Computed values

Sr<sub>3</sub>Ge<sub>2</sub>Sb<sub>4</sub> (P2<sub>1</sub>/c) by r2SCAN → ion-clamped dielectric constant (r²SCAN) 11.84
ZrSn<sub>3</sub>O<sub>8</sub> (P2<sub>1</sub>2<sub>1</sub>2) by HSE06 → calculated E<sub>g</sub>^dir 4.12 eV